Computed values

formula	system	method	remark	initial-state gallium 1s core-electron binding energy minus its mean value in the film without defects [eV]	initial-state Ga 1s core-level shift (CLS) from the same atom's binding energy in the pristine structure [eV]
amorphous oxide of Ga and Zn in the atomic ratio 5:1	Ga atom (with a share of the trapped electrons; neighbours O at 1.90, 1.93 and 2.05 Å; nearest metal Ga at 2.49 Å; 1.74 Å from the defect) at an O vacancy (charge 0; the missing O was bonded to 3 Ga; nearest metals Ga at 1.5 Å, Ga at 1.7 Å, Ga at 2.4 Å, Ga at 3.1 Å and Ga at 3.4 Å)	r2SCAN	not checked against measurements; a learned potential made the glass; with the core hole its sign may differ	0.20	-0.15
amorphous-phase Ga2O3	Ga atom (bonded to 5 O; 3.84 Å from the defect) at interstitial H (charge -1; as H on metal; nearest metals Ga at 1.5 Å, Ga at 2.6 Å, Ga at 2.6 Å, Ga at 2.7 Å and Ga at 3.4 Å)	r2SCAN	not checked against measurements; a learned potential made the glass; usually not the lowest form at this charge; without the cell's charged background, about 0.2 eV higher per unit of positive charge; with the core hole its sign may differ	0.06	-0.01